First-principles data

formula, space group, system, measured, method, remark, result
tetragonal BaCa6Mg2, P4/mmm, "neutral Ca vacancy (site 3 of 3), 36-atom supercell, referenced to the pure elements", -, r2SCAN meta-GGA, -, ΔE_f 1.1 eV
hexagonal NbV2, P63/mmc, "Ti-for-vanadium substitution (6-fold site), 1/24 substitution", -, HSE06 hybrid DFT, -, average DOS within approximately ±0.4 eV of the Fermi level 0.788 states/eV per atom
monoclinic Ag5Cu3, Cm, "neutral Ag vacancy (site 2 of 4), supercell size: 32 atoms, chemical potential limit: Cu-rich", -, TM, doubtful: it includes the strain energy of another functional's geometry, ΔE_f 1.5 eV
triclinic Pt3Pd7, P-1, "Ag-for-Pd substitution (site 1 of 4), 1/21 substitution", -, r²SCAN+SOC, doubtful: it includes the strain energy of another functional's geometry, ΔE_sub 0.1 eV
chalcopyrite CuGaTe2, I-42d, "As-for-Ga substitution, 10% As doping", "CuGaTe2 (I-42d): band gap 1.24 eV (300 K, p-type)", DSH, "doubtful: the k-points may have missed a band edge, or a crossing of bands", calculated largest energy gap near the Fermi level 1.718 eV; calculated electronic gap between occupied and empty levels 1.718 eV
Hf3S4Se2, -, "V substituting for Hf in a sheet, 1 in 12", -, r2SCAN meta-GGA, -, electron affinity 5.9 eV
triclinic CuTiO3, P-1, -, -, PBEsol+DMFT, -, long-time d-shell moment in the paramagnet (maximum over sites) 0.854 μB; largest unscreened (instantaneous) d-shell local moment 0.946 μB
Zn7Al, C2/m, "neutral Al vacancy, 32-atom cell, Al-rich", -, PET-OMat-S (machine-learned potential), -, ΔE_f 0.3 eV
orthorhombic HfTiAuN, Cmcm, -, -, r2SCAN meta-GGA, -, formation energy -1.4 eV per atom
tetragonal Ti2FeCoSb2, P-4m2, -, -, DFT-LDA, -, average DOS within approximately ±0.4 eV of the Fermi level 1.095 states/eV per atom; electron spin polarization in an energy window around E_F -20.71 %; maximum local spin moment 0.610 μB
orthorhombic UFe2B6, Immm, "neutral Fe vacancy, 27-atom host supercell", -, DFT (PBEsol), -, mean radial displacement of the defect's first coordination shell (positive outward) -0.033 Å; maximum change in position of a host atom 0.113 Å
orthorhombic Rb2CdO2 (010), Pbcn, 9.5 Å thick film, -, r2SCAN meta-GGA, -, surface energy 0.6 J m-2
Ni2AuIn2, P4/mbm, "(100) surface, 10.3 Å film", -, DFT (PBEsol), -, vacuum work function 4.3 eV
tetragonal AuCu2Zn (100), I-4m2, 9.4 Å thick film, -, DFT (PBEsol), -, calculated bandgap 0.0 eV
orthorhombic Ca3Ag6Sn5Si, Fmm2, -, -, r2SCAN meta-GGA, -, mean separation ⟨d⟩ between tin and its 5 closest neighbors 2.765 Å
rhombohedral Cd2HgO3, R-3m, "Tl-for-Cd substitution, 1/8 substitution", -, r2SCAN meta-GGA, -, ΔE_sub 1.3 eV